DFT results

Formula & Symmetry & System & Functional & Remark & Result \\
\hline
CdAlF$_5$ (cadmium aluminum fluoride) & No. 71 & on the lattice of CuAlF5 & HSE06 & - & theoretical band gap 7.7 eV \\
Fe4CoPd2Ni & I4/mmm & +2.4% biaxial strain in the (001) plane, other dimensions held & EAM (force field) & - & energy relative to the unstrained cell 13.67 meV/atom; mean in-plane stress, positive in tension 6.974 GPa \\
PbZn$_2$SnSe$_4$ (lead zinc tin selenide) & No. 47 & - & LDA & doubtful: it includes the strain energy of another functional's geometry & formation energy -0.3 eV per atom \\
BaPdF5 & Immm & +1% biaxial strain in the (001) plane & OFR2 & - & density of states within about 0.2 eV of the Fermi level 0.090 states/eV per atom \\
NiCu6 & C2/m & -0.75% uniaxial strain along [010] & GFN1-xTB (tight binding) & - & volume 14 Å³ per atom \\
Sr-Cu-Au-In compound Sr$_2$CuAuIn$_4$ & No. 38 & - & r²SCAN & - & density 7.377 g/cm³; mean distance to the nearest neighbour 2.888 Å; lattice constant b 4.530 Å; mean distance from the Cu site to its 9 nearest neighbours 2.968 Å \\
Ba-Ca-Pt compound BaCaPt & No. 129 & - & SOGGA & - & lowest optical phonon at the zone centre (negative if imaginary) 43.51 cm⁻¹ \\
Hf$_3$TiBi$_2$As$_2$ (hafnium titanium bismuth arsenide) & No. 156 & - & HSE06 & - & density of states within about 0.2 eV of the Fermi level 0.216 states/eV per atom \\
Au-Co-Sn compound Au$_2$CoSn & No. 216 & - & SCAN & - & net magnetic moment 0.5 μB per atom \\
Ga$_2$AlTe$_4$ (gallium aluminum telluride) & No. 1 & - & r²SCAN & doubtful: it includes the strain energy of another functional's geometry & formation energy -0.4 eV per atom \\
Ru-Rh-Ag compound Ru$_2$Rh$_3$Ag$_3$ & No. 25 & - & SevenNet-l3i5 (machine-learned potential) & - & lowest optical phonon at the zone centre (negative if imaginary) 55.12 cm⁻¹ \\
Sc-Ag-Ga-In compound Sc$_4$AgGa$_2$In & No. 166 & at 8 GPa & r²SCAN & - & volume 18 Å³ per atom \\